{"compound": "C18H6Ca3O12", "space_group": "No. 148", "system": "(0001) face, outermost layer Ca, subsurface 3 O", "method": "r²SCAN+rVV10", "E_SS − E_V (filled surface states) [eV]": 0.78, "depth of empty surface states below the conduction band minimum [eV]": 0.15, "azimuthally averaged tensile surface stress [N/m]": -1.5}
{"compound": "UAsP", "space_group": "No. 129", "system": "(101) face, outermost layer P, subsurface As", "method": "DFT-r2SCAN", "azimuthally averaged tensile surface stress [N/m]": 0.7}
{"compound": "rubidium gold germanide (Rb3AuGe4)", "space_group": "No. 59", "system": "point defect B_Ge, site 4f at 0.55 0.25 0.56, in the growth that favours it most", "method": "r²SCAN with HSE06 band edges", "defect formation energy at the valence band maximum (q = -1) [eV]": 2.73}
{"compound": "WO2Cl2", "space_group": "Pmc21", "system": "interstitial Cl", "method": "DFT-HSE06", "(+1/0) level relative to the valence band maximum [eV]": 2.24, "donor ionization energy (+1/0) [eV]": 0.96, "acceptor ionization energy (0/−1) [eV]": 3.10, "(0/−1) level's depth below the conduction band minimum [eV]": 0.09}
{"compound": "4H-SiC", "space_group": "P63mc", "system": "interstitial As", "method": "r²SCAN with HSE06 band edges", "remark": "further charges may be stable", "(+1/0) level relative to the valence band maximum [eV]": 1.90, "donor ionization energy (+1/0) [eV]": 1.25}
{"compound": "ScMg2Ag", "space_group": "F-43m", "system": "(110) surface, ending in ScMg2Ag over ScMg2Ag", "method": "DFT-r2SCAN", "vertical relaxation of surface silver (negative towards the centre of the slab) [Å]": -0.21, "vertical relaxation of surface scandium (negative towards the centre of the slab) [Å]": -0.14}
{"compound": "FeZn13 intermetallic", "space_group": "No. 12", "system": "neutral point defect V_Fe, Fe-rich", "method": "DFT-r2SCAN", "formation energy [eV]": 0.9}
{"compound": "Ge", "system": "C_Ge-Si_Ge associate", "method": "DFT-r2SCAN", "binding energy E_b for (C_Ge–Si_Ge)^{×} from C_Ge^{×} + Si_Ge^{×} (> 0 is attractive) [eV]": 0.12}